First-principles data

carbon dangling bond (C on a top-layer Si site, with three C neighbors) near the interface between SiO$_2$ and the polar faces of 4H-SiC (model 4), 0.9 Å into the 4H-SiC from interface 1, the Si face, (0001), of 4H-SiC against SiO2, total charge -1, reaction: C-H → bare C + H in a nearby bond
functional: r2SCAN meta-GGA
remark: one path at one site in one model; the bonds that change differ from those named; the products have a lower arrangement; the same calculation in HSE06 missed its lab check
reverse barrier: 1.21 eV

non-crystalline Si$_3$N$_4$ with surface concentrations [NH$_2$] = 4.3 nm⁻² and [NH] = 4.3 nm⁻², etch step (*N)2(*NH)Si(NH2) + HF(g) + NH3(g) → (*N)2SiF(NH2)···*NH2 + NH3(g) (HF adding across the Si-N back bond (to *NH), with NH3 as the proton's relay), at the Si initially bonded to N at 1.71, 1.71, 1.81 and 1.85 Å, 1.16 nm² cell
functional: r²SCAN+rVV10
remark: this method missed its lab check on barriers; a higher saddle may lie on the way; a lower path may exist; its edge-sharing tetrahedra may be unusually reactive; one patch of a glass that a learned potential made; one site of one small amorphous model; other bonds change too; the saddle covers only a later part of the step; the saddle covers only part of the step; the surface is metastable, as it has a lower form
reverse barrier (from the adsorbed products): 2.91 eV

threefold-coordinated Ge with a dangling bond, bonded to two Ge and one Si, near the interface of SiO$_2$ on strain-relaxed Si$_{0.25}$Ge$_{0.75}$(001), 0.5 Å into the Si0.25Ge0.75 from interface 2, total charge 0, reaction: Ge• + HCl → Ge-Cl + H
functional: r²SCAN+rVV10
remark: one path at one site in one model; the released atom ends up bonded, not free; more than one step, with one saddle converged; not checked against measurements
reverse barrier: 0.98 eV

hydroxylated monoclinic HfO2(-111), with 2.3 terminal OH and 2.3 bridging OH per nm², reaction O-Mg(C5H5)* + H2O → O-Mg(OH)* + CpH (co-reactant's ligand exchange; following O-H* + MgCp2 → O-Mg(C5H5)* + CpH; the grafted Mg is bonded to two O and one OH of the surface), 1.31 nm² cell
functional: HSE06-D3(BJ)//r²SCAN+rVV10
remark: r2SCAN+rVV10 missed its lab check on barriers; a higher saddle may lie on the way; the barrier may be largely the molecule's release from another site; the saddle covers only a later part of the step; the saddle covers only part of the step
reverse barrier (from the adsorbed products): 0.59 eV

silicon (100)-(2×1) with a single bromine on each dimer atom, etch step (*Si)2SiBr2 + HBr(g) → (*Si)SiBr3 + *SiH (HBr breaking the Si-Si back bond; once the site has reacted with 1 Br2), 1.18 nm² surface cell
functional: RPBE//r²SCAN+rVV10
remark: r2SCAN+rVV10 missed its lab check on barriers; a higher saddle may lie on the way; a lower path may exist; includes the strain of a crowded layer; one ligand starts as a bridge to another atom; other bonds change too; the saddle covers only a later part of the step; the saddle covers only part of the step
reverse barrier: 1.98 eV

α-cristobalite SiO2(101) with 4.9 single silanols per nm², reaction O-H* + TiCp(NMe2)3 → O-Ti(C5H5)(NMe2)2* + HNMe2 (first ligand exchange), 1.63 nm² cell
functional: HSE06-D3(BJ)//r²SCAN+rVV10
remark: r2SCAN+rVV10 missed its lab check on barriers; a barrierless path may exist; a higher saddle may lie on the way; the saddle covers only a later part of the step; the saddle covers only part of the step
reverse barrier (from the adsorbed products): 0.18 eV

silicon dangling bond back-bonded to three O atoms near the interface of nitrided SiO$_2$ on Si$_{0.75}$Ge$_{0.25}$(110) strained to the Si lattice, 6.1 Å into the amorphous SiO2 from interface 1, total charge 0, reaction: Si• + H2O → Si-OH + H
functional: r2SCAN meta-GGA
remark: one path at one site in one model; the bonds that change differ from those named; only one step of a longer route, starting from an intermediate; the products have a lower arrangement; not checked against measurements
reverse barrier: 0.73 eV

non-defective O atom near the interface of amorphous Al$_2$O$_3$ on SnO(001), 6.0 Å into the amorphous Al2O3 from interface 1, total charge +1, reaction: O-H → H on another O, sought towards the channel's middle
functional: r²SCAN+rVV10
remark: one path at one site in one model; the products have a lower arrangement; not checked against measurements
reverse barrier: 0.13 eV
reaction energy (final less initial state): 0.46 eV

Pt(111) clean surface, reaction MoOCl4 → MoOCl3* + Cl* (dissociative adsorption), 1.07 nm² surface cell
functional: RPBE//r²SCAN+rVV10
remark: r2SCAN+rVV10 missed its lab check on barriers; a barrierless path may exist; a higher saddle may lie on the way; its electronic state is in doubt; the path was followed in a higher electronic state; the saddle covers only a later part of the step; the saddle covers only part of the step
reverse barrier: 0.17 eV

RuAl(110) with 4.0 F per nm² on its terrace, etch step *RuF3 + *F → RuF4(g) (the Ru is an adatom, and takes F from the terrace), 1.00 nm² cell
functional: r²SCAN+rVV10
remark: not checked against measurements; its electronic state is in doubt; r2SCAN+rVV10's magnetism here may be an artefact
reverse barrier (from an intermediate): 0.21 eV

O vacancy near the interface of orthorhombic Hf$_{0.5}$Zr$_{0.5}$O$_2$(100) on amorphous SiO$_2$, 1.8 Å into the amorphous SiO2 from interface 1, total charge 0, reaction: Si-Si + HF → Si-F + H-Si
functional: HSE06 hybrid DFT
remark: one path at one site in one model; an end point may not be fully relaxed; may include a change elsewhere in the stack; the path dips below its end; the products have a lower arrangement; not checked against measurements
reverse barrier: 1.82 eV
reaction energy (final less initial state): -0.09 eV

near-interface Si dangling bond backed by three Si, HfO$_2$ on Si(001), 0.7 Å into the Si from interface 2, the lower (001) face of Si against HfO2, total charge 0, reaction: Si-H + H2O → Si-OH + H2
functional: r2SCAN meta-GGA
remark: one path at one site in one model; an end point may not be fully relaxed; more than one step, with one saddle converged; the path dips below its end; not checked against measurements
reverse barrier: 1.52 eV